Computed values

[r2SCAN+rVV10] amorphous Al2O3 slab carrying 7.2 F atoms per nm² of surface, etch step HBr(g) → Br (on 1 Al) + H (on 1 O), with the surface's O-Al and O-Al parted (HBr splitting its H-Br bond, starting over Al and O), simulation cell of 1.11 nm² (remark: a surface atom is also pulled from its site; one patch of a glass that a learned potential made; the surface is metastable, as it has a lower form; charges from the smooth valence density): total Bader charge of the gas-derived atoms in the adsorbed product state = -0.09 e